Calculated properties

1. ReOsB4 (space group Pmma, orthorhombic): r²SCAN volume 9.0 Å³ per atom
2. LaGa2N3(110) (space group Cmc2_1, orthorhombic): r²SCAN surface energy 1.20 J/m²
3. K7Ba5Cu7O12 (space group Cm, monoclinic): r2SCAN+U magnetic moment 0.00 μB per atom
4. vanadium diboride (space group I4_1/amd, tetragonal): r²SCAN formation energy -0.76 eV per atom; vs expt.: VB2 (hexagonal, P6/mmm): formation enthalpy -203.8 kJ/mol (298 K)
5. germanium selenide (space group Cmcm, orthorhombic): rev-vdW-DF2 magnetic moment 0.00 μB per atom
6. Y2SbO4(AsO4) (space group P2/c, monoclinic): r²SCAN shear modulus 57 GPa, Young's modulus 152 GPa
7. ordered CdSb0.5As1.5 (space group C2, monoclinic): Meep, on r2SCAN+rVV10 with the gap of HSE06 wire-grid extinction ratio at 365 nm 44.5 dB, wire-grid transmittance at 365 nm 62 %
8. ScZrFe4 (space group F-43m, cubic): PBEsol phonon-limited resistivity at 300 K along the best direction 20.21 μΩ cm, mean spin polarisation of a current that phonons alone scatter -18 %, size of the mean spin polarisation of a current that phonons alone scatter 18 %, largest spin polarisation along any direction of a current that phonons alone scatter 18 %
9. Sm2GeO5 (space group Pnma): r²SCAN density 6.76 g/cm³, energy above competing phases 15 meV/atom
10. nickel dioxide (space group Fd-3m, cubic): r2SCANh calculated least direct gap 2.61 eV, density 5.10 g/cm³, energy above competing phases 148 meV/atom
11. In11S16 (space group R-3m, rhombohedral): PBEsol bulk modulus 59 GPa
12. Mg2TaN3(100) (space group Cmc2_1, orthorhombic): r²SCAN surface energy 1.33 J/m²